First-principles data

Task: estimate the r2SCAN+rVV10 result for the reaction [C9H15N2]* + HfCl4 → Cl* + [C9H15N2]HfCl3* at a full inhibitor layer of 1,3-diisopropylimidazol-2-ylidene (bound by IiPr → C9H15N2* + ½ H2; 1.9 per nm²) on clean Ru(0001) surface (slab cell with a surface area of 1.57 nm²).
Answer: Bader charge of the reacting Ru atom at the transition state 0.05 e, Bader charge of the reacting N atom at the transition state -1.10 e, Bader charge of the reacting Hf atom at the transition state 2.41 e and Bader charge of the reacting Cl atom at the transition state -0.69 e